Calculated properties

Within optB88-vdW//rev-vdW-DF2, the reaction Zr(MeCp)* → Zr* + (MeCp)* on Al-terminated D023-ZrAl3(110) (remark: the same calculation in rev-vdW-DF2 missed its lab check) is found to have an E_TS − E_IS, with the adsorbed reactant as initial state of 2.29 eV.

A W atom (in C4O4W; bonded to 4 C, and to 4 Pt of the surface) of the adsorbed product of the step W(CO)5* → W(CO)4* + CO* (earlier: W(CO)6 dissociates at its bond to CO) on clean (111) surface of platinum (coverage 0.94 per nm²) was studied in r2SCAN+rVV10 (remark: the program warned about the relaxation's electronic state; the product may have lower forms), where its shortest W–C bond equals 1.99 Å, its length of the longest tungsten–carbon bond equals 2.05 Å, its closest W–Pt contact distance to the surface equals 2.58 Å, its d_max(W–Pt_surf) equals 3.38 Å and its height above the topmost non-hydrogen atom of the adsorbate-free surface equals 2.2 Å.

Within r2SCAN+rVV10, the reaction B-O + H2 → B-H + H-O of one molecule with one B-O bond in borosilicate glass with four B to 15 Si (modelled as Si30B8O72) (at one 1.36 Å bond picked as typical, with the attacked B bonded to 3 O, and the leaving O to 1 B and 1 Si at an angle of 149° to the bond) (remark: the glass is a bond-switching model) is found to have a ZPE correction to the energy of the reactant complex (relative to the isolated molecule and pristine glass) of 0.04 eV, a zero-point energy (ZPE) contribution to the transition state energy, referenced to the isolated molecule and the empty glass of 0.13 eV and a ZPE correction to the reaction energy (from the gas-phase molecule and pristine glass) of 0.26 eV.

Within transition-state theory on r2SCAN+rVV10, the reaction Si-N + H2 → Si-H + H-N of one molecule with one Si-N bond in amorphous Hf₂Si₂O₅N₂ network (at one 1.68 Å bond picked for a low transition state, with the attacked Si bonded to 2 O and 2 N, and the leaving N to 2 Si and 1 Hf at angles of 121° and 128° to the bond) (remark: not checked against measurements; a learned potential made the glass; other bonds change too; may be several orders of magnitude too high; the search is unsure in glasses with a metal; the attacked bond doesn't fully break; no tunnelling or back reaction) is found to have a lg r at 25 °C (reaction frequency r per bond in s⁻¹, gas uptake equilibrated at 1 bar) of -19.0.

A free-standing (111) slab, 0.71 nm thick, of cubic gold (Fm3̄m) (3 atomic layers, with 6.8 N atoms/nm² adsorbed in an ordered layer on the top face) was studied in RPBE on rescaled r2SCAN geometries (remark: not checked against measurements), where its surface binding energy per adsorbed N atom with respect to ½ N₂ (negative if favourable, not ZPE-corrected) equals 2.91 eV.

Within rev-vdW-DF2, Al(CH₃CH(CH₂)CH₃)2(Cp)(a) → Al(CH₃CH(CH₂)CH₃)2(a) + Cp(a) on aluminum-terminated NiAl(100) (remark: the barrier may be far too high, as the path may not begin at the reactant's lowest pose; the path may not begin at the reactant's pose) is found to have an Al-C bond length in the transition state (breaking bond) of 2.05 Å, a magnitude of the imaginary frequency at the transition state in the rigid-slab approximation of 55 1/cm, a net Bader charge of the adsorbate at the transition state of -2.33 e and a ZPE(TS) − ZPE(reactant state) of -0.08 eV.

Lu on Hf's site next to interstitial Cu in monoclinic HfO2 (P21/c) (charge -2, atom: O with 1 Cu at 2.07 Å, 2 Hf at 2.08 to 2.10 Å, 1 Lu at 2.20 Å and 1 O at 2.52 Å, 2.1 Å from the defect) was studied in r2SCAN ΔSCF (remark: such values missed their lab check), where its oxygen 1s core-electron binding energy minus its value at the same site in the defect-free lattice equals -0.91 eV, its O 1s BE shift referenced to the mean over O sites in the pristine host equals -1.16 eV, its initial-state O 1s binding-energy shift with respect to the corresponding site in the pristine crystal equals -0.50 eV and its core-hole screening component of the oxygen 1s XPS chemical shift vs. the same crystallographic site in the defect-free crystal equals -0.41 eV.

Sn-doped tetragonal ZrO₂ (P42/nmc) with 6.25% of the cation sites substituted (clamped to the polar phase's (001) plane at -2% biaxial strain, in its own lowest orientation, one quasi-random Zr30Sn2O64 cell) was studied in r2SCAN+rVV10, where its cell volume per cation equals 33.56 Å^3 and its σ_∥ (mean in-plane stress, tensile positive) equals -2.4 GPa.

Within RPBE//rev-vdW-DF2, CH₃OH adsorbed on the (211) face of rhodium already covered with 1.7 cyclopentadienyl ligands per square nanometer (1.78 nm² cell) (remark: the same calculation in rev-vdW-DF2 missed its lab check on clean surfaces; the search may have missed a lower arrangement of the layer) is found to have a ΔE_ads (negative for stable adsorption) of 0.05 eV.

an O vacancy near the interface of amorphous La2O3 on amorphous HfO2 (0.4 Å into the amorphous HfO2 from interface 2, at a site bonded to 3 Hf + 1 La) was studied in HSE06 (remark: one site in one model; a metastable level; not converged with the cell's size; this method missed its lab check), where its Fermi level above the amorphous La₂O₃ VBM at which charge states +1 and 0 have equal formation energy equals 3.51 eV, its separation between the amorphous La₂O₃ conduction-band edge and the +1/0 trap level, E_C − E_t equals 1.21 eV, its Fermi level above the amorphous HfO₂ VBM at which charge states +1 and 0 have equal formation energy equals 4.26 eV and its separation between the amorphous HfO₂ conduction-band edge and the +1/0 trap level, E_C − E_t equals 1.30 eV.

A surface Ge atom (bonded to H and 3 Ge; 0.5 Å below the adsorbate-free surface's top heavy atom) beside the adsorbed product of the step H2O → OH* + H* (H2O dissociates at a bond to H) on bare (100)-oriented germanium surface with asymmetric dimers in a primitive (2×2) pattern (coverage 0.78 per nm²) was studied in r2SCAN ΔSCF on r2SCAN+rVV10 geometries (remark: a 3p hole stands in for the 3d one; the product may have lower forms), where its Ge 3d5/2 binding energy (referenced to the vacuum level of the adsorbate-free surface, calibrated to one measured line) equals 33.82 eV, its ΔE_B(Ge 3d5/2) relative to the substrate line equals 0.02 eV, its initial-state component of the Ge 3d5/2 binding energy shift with respect to the substrate line equals -0.18 eV and its final-state component of the Ge 3d5/2 CLS (referenced to the substrate line) equals 0.20 eV.

Within r2SCAN+rVV10, Se on Te's site in Mg3CdTe4 (P-43m) (an ordered alloy) is found to have a selenium Bader net charge at a total defect charge of 0 of -1.46 e.

The band of the C-H stretch of CH bonded to two C and two Mo (the higher in wavenumber of 2 such; one mode per cell) at the reacting site after the step C5H5* → C5H4* + H* (earlier: Cp is adsorbed alone) on clean (110) surface of molybdenum (1.1 nm² cell) was studied in rev-vdW-DF2 (remark: not checked against measurements; the product may have lower forms), where its infrared intensity per cell for polarization perpendicular to the surface equals 0.0 km/mol.

The F interstitial complexed with the C interstitial in diamond cubic silicon (net spin 1 μB at charge 0 and 0 μB at charge -1) was studied in HISS + one-dimensional multiphonon theory with HSE06 coupling (remark: other routes probably dominate; such values missed their lab check badly, and real capture can be far faster), where its electron-capture cross section of the 0 charge state at 300 K, direct multiphonon process equals 2.5e-16 cm².

a shorted capacitor of polar (Pca21) Hf0.5Zr0.5O2 (001) on Ti-ended TiN(111) and under Nb-ended NbN(111) (8 cation planes thick, ordered alloy, rock-salt TiN and rock-salt NbN strained to fit the film, abrupt single-domain model, polarization counted from cubic fluorite, at the bottom electrode) was studied in spin-polarized r2SCAN+rVV10 on geometries relaxed without spin (remark: the same calculation in r2SCAN+rVV10 missed its lab check; an electrode reconstructed; electrons in the film probably pin an interface's barrier; includes any change in the interface's bonding), where its n-type SBH difference between polarization states (away from minus toward the electrode) equals 0.43 eV.

the aqueous equilibrium [Cu(C2H3N3)2(H2O)3]²⁺ ⇌ [Cu(C2H2N3)(C2H3N3)(H2O)3]⁺ + H⁺ (ligand, in any protonation state: 1,2,4-triazole) was studied in LC-ωPBE-D3(BJ)/SMD//B3LYP-D4 with no outer waters and a literature proton hydration energy (remark: the same calculation in ωB97M-V/SMD missed its lab check; the method's mean absolute error on like measurements is 4.1 log units), where its acidity constant pK_a at 25 °C equals 5.6.

tetragonal (P42/nmc) Hf0.5Zr0.5O2 with Eu on 12.5% of the cation sites and compensating vacancies on 3.12% of the O sites (stress-free, one quasi-random Hf14Zr14Eu4O62 cell) was studied in r2SCAN+rVV10 (remark: the tetragonal cell is distorted, and is tetragonal only on average; nearer to cubic than to tetragonal), where its effective coordination number of O equals 3.5 and its average first-shell bond length of O equals 2.168 Å.

Within a mean-field microkinetic model on r2SCAN+rVV10//rev-vdW-DF2 (worse than guessing on published processes), thermal ALD of Ni2Al3 on Al-terminated Ni2Al3(10-11) from Ni(iPr-amd)2, then Al(CH3)2Cl, then H2 (doses: 10 Pa for 2 s then 100 Pa for 10 s then 100 Pa for 10 s, with 5 s purges, iPr-amd: N,N'-diisopropylacetamidinate) (remark: this model missed its lab check; the precursor already loosens a ligand as it lands; the model has no sink for the precursor's carbon, so any that stays limits growth; saturation is unsure, as dense layers rebuild the surface; the cycles deposit an excess of the co-reactant's metal, with solid C favoured; the co-reactant alone keeps depositing its own metal) is found to have a net Al growth per cycle at 400 °C of 78 atoms/nm² and a net Ni growth per cycle at 400 °C of 0.00 atoms/nm².

Within LAK with a full core hole on r2SCAN geometries, an O atom (neighbours Ga at 1.85 Å (which has 4 O), Zn at 1.99 Å (4 O), In at 2.04 Å (5 O)) in InGaZnO₄ in a low-density amorphous state at 4.75 g/cm³ (defect-free, quenched sample 6, 1 eV broadening, energy scale calibrated to ZnO's measured peak) (remark: such values missed their lab check; a learned potential made the glass) is found to have an O K-edge absorption onset at a cross section of 0.25 Mb of 531.76 eV, an O K-edge XAS centroid (528–548 eV) of 538.42 eV, an energy position of peak 1 of 4 in the O K-edge X-ray absorption near-edge structure of 533.9 eV, an energy position of oxygen K-edge XANES peak 2 of 4 of 537.9 eV, an O K-edge absorption peak energy (3rd of 4 peaks) of 542.7 eV and an O K-edge XANES peak energy (peak 4 of 4) of 545.3 eV.

Within r²SCAN, an O atom (neighbours Zn at 1.97 Å (which has 4 O), Zn at 2.00 Å (3 O), Zn at 2.06 Å (4 O), Zn at 2.16 Å (4 O); 1.76 Å from the defect) at an O vacancy holding one H (charge -1; as H on metal; the missing O was bonded to 1 Ga and 3 Zn; nearest metals Ga at 1.7 Å, Zn at 1.8 Å, Zn at 2.3 Å, Zn at 2.6 Å and Zn at 3.1 Å) in Ga-Zn-O in the amorphous phase (Ga:Zn at. ratio 1:5) (remark: such values missed their lab check; a learned potential made the glass; it may ionize in a larger cell; metals trap two of the electrons, and in HSE06 such forms are almost never as stable as charge +1; the sign means little, as η is near 1) is found to have a ¹⁷O quadrupole coupling constant (C_Q) of 1.55 MHz and an electric-field-gradient (EFG) asymmetry η of 0.97.

An O vacancy complexed with an O vacancy in zircon-type ZrSiO₄ (charge -2) was studied in r²SCAN (remark: such values missed their lab check, which had only other elements), where its initial-state ΔBE(Zr 3d) vs. defect-free crystal (single atom at r = 1.3 Å from defect center) equals -2.21 eV, its initial-state ΔBE(Zr 3d) vs. defect-free crystal (single atom at r = 2.9 Å from defect center) equals -0.56 eV and its initial-state ΔBE(Zr 3d) vs. defect-free crystal (single atom at r = 3.5 Å from defect center) equals -1.41 eV.

a vacancy on an O site near the interface of nitrided SiO₂ with Si(001) (2.7 Å into the amorphous SiO2 from interface 1, at a site bonded to 2 Si, Fermi level at the VBM of Si, against O2 molecules) was studied in HISS (remark: one site in one model; not checked against measurements), where its E_f (q = +2) equals 8.14 eV, its E_f (q = +1) equals 7.05 eV and its E_f (q = 0) equals 5.55 eV.

Substitutional Nb on the Mo site complexed with substitutional N on the S site in 2H-molybdenum disulphide (2H polytype, at the measured lattice, charge -1, Cs symmetry) was studied in RPBE, where its average distance between the defect N atom and 2 neighboring Mo atoms equals 2.013 Å.

Substitutional Cl on the O site complexed with substitutional Ca on the Al site in α-aluminum oxide (R3̄c) (charge +1, spin 1/2, about C1 symmetry, nucleus: O with 3 Al at 1.85 to 1.94 Å, 1 Ca at 2.09 Å and 1 O at 2.09 Å, 2.09 Å from the atom with the most spin) was studied in HSE06, where its atomic p spin population ρ_p (PAW sphere) equals 0.346 electrons.